DFT results

Within HSE06 hybrid DFT, monoclinic AgNa3Pu2Se6 [C2/m] is found to have a calculated least direct gap of 1.00 eV.

Within r2SCAN meta-GGA, trigonal AgCe2O2S2 [P-3m1] is found to have a volume of 21.5 Å³/atom.